DFT results

Calculations on a (010)-oriented surface of La4AuBr5 (C2/m, #12) (6.1 Å film) with r2SCAN yield a nearest-neighbor distance averaged over all atoms of 2.992 Å, a distance between the top and bottom atomic planes of the slab of 4.650 Å and a shortest interatomic contact of 2.864 Å.

With r2SCAN+SOC, we obtain for a neutral scandium-on-indium antisite (Sc_In) in Sc4InN3 (P63/mmc, #194) (48-atom cell) a DOS near EF (about ±0.4 eV) of 0.357 states/eV per atom.

Calculations on a neutral tellurium-on-indium antisite (Te_In) in KInTe2 (I4/mcm, #140) (32-atom cell, from the pure elements) with PBEsol+D3(BJ) (remark: doubtful: it includes the strain energy of another functional's geometry) yield an energy of formation of 2.1 eV.

Calculations on Nb3MnSe6 (P6322, #182) with PBEsol yield a unit-cell edge length a of 5.984 Å and a unit cell dimension c of 12.62 Å.

Calculations on a substitutional molybdenum impurity (Mo_Pt) in fcc Pt (1 in 27) with r2SCAN+SOC (remark: doubtful) yield a substitutional energy of -1.5 eV.

With HSE06, we obtain for a (110)-oriented surface of In2SbBi (I-42d, #122) (7.0 Å film) a calculated minimum direct band gap of 0.736 eV.

Calculations on MoPt2Si3 (Pmc21, #26) with MS1 yield a DOS near EF (about ±0.4 eV) of 0.197 states/eV per atom.

Calculations on cadmium substituting for zinc (Cd_Zn) (site 3 of 4) in Zn6SSe5 (Pmm2, #25) (1 in 24) with r2SCAN yield a substitutional energy of 0.3 eV.

Calculations on a (11-20)-oriented surface of NiSnBi (R-3m, #166) (8.5 Å film) with PBEsol yield an E_vac − EF of 4.4 eV.

Calculations on a neutral germanium vacancy defect (v_Ge) (next to 5 Ge, 2 Nb and 3 Ti) in TiNb2Ge6 (C222, #21) (36-atom cell, from the pure elements) with LDA (remark: doubtful: it includes the strain energy of another functional's geometry) yield an energy of formation of 2.3 eV.

Calculations on a (010)-oriented surface of ScBiS2 (C2/c, #15) (5.5 Å film) with HSE06 yield a VBM depth below vacuum of 4.8 eV.

With MACE-MPA-0 (machine-learned potential), we obtain for Cs2BeO2 (C2/m, #12) an average volume per atom of 24 Å^3/atom.

With PBEsol+SOC, we obtain for a (001)-oriented surface of VPd2NiGe2 (P21/m, #11) (7.2 Å film) an E_vac − EF of 4.5 eV.

Calculations on MnV5B8 (C2, #5) with HSE06 (remark: doubtful) yield an average volume per atom of 8 Å^3/atom.

With OFR2, we obtain for scandium substituting for zirconium (Sc_Zr) (site 2 of 3) in Zr2S3 (R-3, #148) (1 in 16) a DOS near EF (about ±0.4 eV) of 0.435 states/eV per atom.

With CAM-B3LYP, we obtain for a neutral P vacancy (site 2 of 2) in β-KP2SbSe6 (P21) (40-atom cell) a calculated width of the largest electronic gap close to EF of 3.918 eV, a calculated occupied-unoccupied gap of 3.918 eV, a total spin magnetic moment of the cell of 1 μ_B and a highest spin magnetic moment among all atomic sites of 0.464 μ_B.